First-principles data

## sanmartinite (ZnWO₄), (001) face, d_slab = 7.5 Å
HSE06@PBE results
computed lowest direct bandgap: 4.826 eV

## C16 Zr₂Rh, gold at the rhodium position (AuRh), site fraction 1/8
DFT (r2SCAN) results
a-axis length: 6.542 Å
lattice constant c: 5.599 Å
average distance from the dopant site to its 10 nearest neighbors: 2.857 Å
atomic volume change ΔΩ/Ω_0: 0.544 %

## ZrTaC₂ (space group P4/mmm), neutral zirconium on the tantalum site (ZrTa), periodic cell with 32 atoms
DFT (PBE) results
DOS near E_F (about ±0.4 eV): 0.252 states/eV per atom

## ordered Ga₁.₅Al₀.₅S₃(010) slab (space group Cm), d_slab = 3.7 Å
DFT (PBE) results
E_vac − E_VBM: 5.64 eV

## AlN, neutral aluminum vacancy (VAl), periodic cell with 36 atoms
DFT-LDA results
total magnetization of the cell: 3 μ_B
maximum atom-resolved spin moment: 0.527 μ_B

## HfSeS (space group Cm), free-standing 2D crystal, 2 layers thick
DFT-LDA results
EA: 5.35 eV

## MgCd₂Zn₃O₆ (space group C2), neutral interstitial cadmium (Cdᵢ), 36-atom cell, μ_i = μ_i(pure element)
DFT (PBE) results
formation enthalpy: 2.54 eV

## Ni3Al4 (space group C2/m), (001) surface, 9.1 Å film
vdW-DF-cx results
work function: 4.21 eV

## TaW₃ (space group R3̄m)
DFT (PBE) results
enthalpy of formation: -0.07 eV per atom

## Pb₃Se₂Te (space group P2₁/m)
PET-MAD-S 1.6 (machine-learned potential) results
enthalpy of formation: -0.62 eV per atom

## ordered Si₀.₅Ge₀.₅ (space group R3m), neutral germanium vacancy (VGe) (next to 1 Ge and 3 Si), periodic cell with 32 atoms
DFT (r2SCAN) results
remark: doubtful: the moment doesn't fit the electron count, so bands are partly filled on this k-mesh
total magnetization of the cell: 0.517 μ_B
maximum atom-resolved spin moment: 0.034 μ_B

## scrutinyite-type SnO₂(100) slab, d_slab = 9.6 Å
DFT (r2SCAN) results
remark: doubtful: it includes the strain energy of another functional's geometry
specific surface energy: 1.84 J/m2

## ordered W₀.₅Mo₀.₅N (space group P3m1), oxygen at the nitrogen position (ON) (site 4 of 4), site fraction 1/16
DFT (PBE) results
a-axis length: 5.740 Å
lattice constant c: 5.753 Å
average distance from the dopant site to its 6 nearest neighbors: 2.289 Å
atomic volume change ΔΩ/Ω_0: 0.408 %

## YScIn₂Al₂N₆ (space group Pm)
DFT (r2SCAN) results
atomic volume: 11.3 Å³/atom

## GaAl₂As₃(100) slab (space group I4̄m2), d_slab = 10.1 Å
hybrid DFT (HSE06) results
EA: 4.27 eV

## NaCl-type BaTe(110) slab, d_slab = 12.3 Å
DFT (PBEsol) results
nearest-neighbor distance averaged over all atoms: 3.400 Å
vertical distance between the film's topmost and bottommost nuclei: 9.801 Å
minimum atomic pair distance r_min: 3.351 Å

## ordered In₀.₅Al₀.₅N, (010) thin film, ~12 Å thick, indexed on the ordered crystal's axes, outermost In replaced by Ga
DFT (PBE) results
computed E_gap: 1.36 eV

## rock-salt ScBi(001) slab, d_slab = 14.9 Å
DFT (PBEsol) results
nearest-neighbor distance averaged over all atoms: 2.927 Å
vertical distance between the film's topmost and bottommost nuclei: 12.19 Å
minimum atomic pair distance r_min: 2.865 Å

## anti-CdCl2-type Cs₂O (space group R3̄m)
hybrid DFT (HSE06) results
computed E_gap: 1.93 eV
lab value: band gap = 2.0 eV (n-type)

## sulvanite Cu₃NbSe₄
PET-MAD-S 1.6 (machine-learned potential) results
atomic volume: 22.8 Å³/atom

## ordered Sn₀.₂₅Si₀.₂₅Ge₀.₅(112̄0) slab (space group P3m1), 4.1 Å film with H-terminated surfaces
DFT-LDA results
E_vac − E_VBM: 5.29 eV

## B1 RbBr, neutral interstitial rubidium (Rbᵢ), Br-rich limit, 32-atom supercell
DFT-LDA results
remark: doubtful: it includes the strain energy of another functional's geometry
formation enthalpy: 5.47 eV

## CrZrO₃ (space group Pnma), nitrogen at the oxygen position (NO) (2-fold site), 8.33% N doping
DFT (r2SCAN) results
remark: not the ground state
a-axis length: 5.340 Å
b-axis length: 8.677 Å
lattice constant c: 4.975 Å
average distance from the dopant site to its 2 nearest neighbors: 2.039 Å
atomic volume change ΔΩ/Ω_0: -3.485 %

## chalcopyrite MgSiN₂(110) slab (space group I4̄2d), d_slab = 9.8 Å
DFT (PBEsol) results
EA: 2.79 eV

## epsilon-TiO, lead at the titanium position (PbTi) (6-fold site), 5.56% Pb doping
rev-vdW-DF2 results
DOS near E_F (about ±0.4 eV): 0.212 states/eV per atom

## ordered In₀.₂₅Ga₀.₅Al₀.₂₅Sb₀.₂₅As₀.₇₅ (space group Cm)
DFT (PBEsol) results
remark: doubtful: it includes the strain energy of another functional's geometry
energy relative to the composition-weighted average of InGa₂AlSb₄ and InGa₂AlAs₄ in their Cm forms: 4.680 meV atom⁻¹

## Pd₄S (space group P4̄2₁c)
DFT (PBEsol) results
enthalpy of formation: -0.23 eV per atom
lab value: formation enthalpy = -67 kJ/mol (298 K)

## Bi₂InSb₃Te₉ (space group Cm), free-standing 2D crystal, number of layers: 1
PET-OMAD-S+D3(BJ) (machine-learned potential) results
enthalpy of formation: -0.03 eV per atom

## C49 TiSi2 (space group Cmcm), (001) surface, 7.1 Å film
DFT-LDA results
DOS near E_F (about ±0.2 eV): 0.459 states/eV per atom

## ScIn2AlO6 (space group R3), Pb substituting for Sc, 1 in 4
DFT (PBEsol) results
a-axis length: 5.325 Å
lattice constant c: 14.04 Å
average distance from the dopant site to its 6 nearest neighbors: 2.303 Å
atomic volume change ΔΩ/Ω_0: 1.725 %

## NiCu2Al (space group P3m1)
DFT (PBE) results
a-axis length: 2.662 Å
lattice constant c: 8.093 Å
volumetric mass density: 7.114 g/cm^3
nearest-neighbor distance averaged over all atoms: 2.505 Å
minimum atomic pair distance r_min: 2.456 Å

## wurtzite AlAs (space group P63mc), neutral Al interstitial, 48-atom cell, As-rich
PET-OMat-S (machine-learned potential) results
formation enthalpy: 3.54 eV